Computed values

When Cd3Zn3SeSTe4 [Pm] (1/1 superlattice) is calculated with DFT-r2SCAN, the mean separation ⟨d⟩ between sulfur and its 4 closest neighbors is 2.547 Å and the mean separation ⟨d⟩ between selenium and its 4 closest neighbors is 2.612 Å.
When La4Se3S3 [P-1] (2 + 2 superlattice) is calculated with DFT-PBEsol, the mean separation ⟨d⟩ between sulfur and its 4 closest neighbors is 2.931 Å.
We ran DFT-r2SCAN on CuInSeS [Pm] (2/2 superlattice) and found that its mean separation ⟨d⟩ between sulfur and its 4 closest neighbors is 2.405 Å and its mean separation ⟨d⟩ between selenium and its 4 closest neighbors is 2.521 Å.